Computed values

We ran TPSS on VReS2Se2 (P3m1, No. 156) (in the TaReS2Se2 lattice) and found that its calculated bandgap energy is 0.00 eV.

We ran B3LYP on strontium lead hafnium oxide (SrPbHf2O6) (P4/mmm, No. 123) and found that its calculated bandgap energy is 4.87 eV.